With DFT-r2SCAN, we obtain for NiSi2 in Cmce (remark: metallic, and in good metals electrons carry most of the heat) an electronic thermal conductivity κe at 300 K estimated using the Wiedemann-Franz law of 39 W/(m·K), a K/G of 1.98, a longitudinal speed of sound of 7.41 km s⁻¹, a transverse speed of sound of 4.07 km s⁻¹, an average sound velocity of 4.54 km s⁻¹, a θD of 581 K and a theoretical minimum κL of 1.6 W/(m·K).